Computed values

compound  symmetry  case  method  surface energy [J/m²]
BaCuTe2  P4/nmm  (111) surface  r2SCAN+rVV10  0.43
La2ZnBi4  P-4m2  (111) surface  r2SCAN+rVV10  0.84